The (100) facet of indium gallium antimonide In$_5$GaSb$_6$ (No. 5) (13.7 Å thick layer) was studied in r2SCAN, where its IP equals 4.7 eV. Pb substituting for Sn in a sheet of Hf2SnSe6 (1 in 4) was studied in r2SCAN-L, where its IP equals 6.0 eV. A slab cut parallel to the (11-20) plane of magnesium zinc telluride MgZn$_3$Te$_4$ (approx. thickness 11 Å, Se instead of the outermost Te) was studied in r2SCAN, where its IP equals 5.6 eV. Within HSE06, the (11-20) surface of RbKCd2As2 (P-3m1) (9.0 Å film) is found to have an IP of 4.1 eV. The (010) facet of indium aluminum antimonide InAl$_2$Sb$_3$ (No. 44) (13.3 Å thick layer) was studied in HSE03, where its IP equals 5.0 eV. Within LDA, a two-dimensional (2D) nanosheet of magnesium manganese chloride Mg$_2$MnCl$_6$ is found to have an IP of 6.5 eV. Within r2SCAN, a two-dimensional (2D) nanosheet of Hf1 S1 Se3 Zr1 is found to have an IP of 6.1 eV. Within HLE17, a sheet of Mo2STe3 (C2/m) (1 layer) (remark: doubtful) is found to have an IP of 6.5 eV. A two-dimensional (2D) nanosheet of Bi4 Ge1 Sn1 Te8 (No. 10) (number of layers: 2) was studied in r2SCAN, where its IP equals 5.0 eV. Within LDA, the (001) facet of ruthenium bismuth oxide RuBiO$_4$ (No. 14) (7.3 Å thick layer) is found to have an IP of 5.2 eV. The (100) surface of In2AlN2As (Imm2) (3.7 Å film) was studied in PBEsol, where its IP equals 5.4 eV. Within r2SCAN, the (010) facet of Cl2 Si1 Sr3 (No. 71) (13.2 Å thick layer) is found to have an IP of 1.8 eV. Within LDA, the (11-20) facet of Hg1 In4 P4 S1 (No. 160) (4.2 Å thick layer) is found to have an IP of 5.5 eV. Within HSE06, the (11-20) surface of ScInN2 (P3m1) (8.9 Å film) is found to have an IP of 5.0 eV. A slab cut parallel to the (10-10) plane of lithium lanthanum arsenide Li$_3$LaAs$_2$ (approx. thickness 11 Å, Cu instead of the outermost Li) was studied in HSE06, where its IP equals 5.1 eV. Within rMGGAC, a slab cut parallel to the (010) plane of thallium fluoride TlF (approx. thickness 9 Å, Cs instead of the outermost Tl) is found to have an IP of 4.0 eV. The (110) surface of Ag2O3 (Fdd2) (12.1 Å film) was studied in LDA, where its IP equals 6.6 eV. Within vdW-DF-C09, a sheet of ZnMoO4 (C2/c) (2 layers) is found to have an IP of 7.8 eV. Within HSE06+D3, a sheet of AlSCl (P3m1) (1 layer) (remark: doubtful) is found to have an IP of 8.8 eV. Within rVV10, a two-dimensional (2D) nanosheet of Hf1 O6 Si1 Sn2 (No. 146) (number of layers: 3) (remark: doubtful) is found to have an IP of 4.8 eV. Within N12-SX, the (110) surface of Cd2OTe (I-42d) (8.2 Å film) (remark: doubtful: this k-mesh is coarse for a metal) is found to have an IP of 5.5 eV. Within HISS, a slab cut parallel to the (100) plane of beryllium zinc telluride BeZn$_2$Te$_3$ (thickness ≈ 8 Å, indexed as {110} in the underlying cubic cell) is found to have an IP of 6.0 eV. A two-dimensional (2D) nanosheet of Hf2 S3 Se1 (No. 6) (number of layers: 4) was studied in optB88-vdW (remark: doubtful), where its IP equals 6.2 eV. Within HSE06, the (010) facet of Al1 As3 B1 Ga1 (No. 8) (9.4 Å thick layer) is found to have an IP of 5.5 eV. Within TPSS, the (11-20) surface of AlBNP (P3m1) (9.5 Å film) is found to have an IP of 5.0 eV. Within LDA, the (100) surface of Ag2HgSI2 (Cmc21) (13.6 Å film) is found to have an IP of 6.1 eV. The (100) surface of CaBiO2I (I4mm) (8.0 Å film) was studied in r2SCAN+D3(BJ), where its IP equals 5.5 eV. The (110) surface of Pb3S2I2 (C2/m) (12.3 Å film) was studied in PBEsol, where its IP equals 5.4 eV. Within r2SCAN, the (100) surface of KNa2CrO4 (I-42m) (8.6 Å film) is found to have an IP of 3.9 eV. Within HSE06, the (010) facet of titanium tungsten oxide TiWO$_5$ (No. 8) (3.8 Å thick layer) is found to have an IP of 7.9 eV. The (11-20) facet of La1 O6 Pb1 Sb1 (No. 149) (8.2 Å thick layer) was studied in HISS, where its IP equals 8.3 eV. Within r2SCAN+D3(BJ), a two-dimensional (2D) nanosheet of I2 O1 Th1 (No. 160) (1-layer slab) is found to have an IP of 6.1 eV.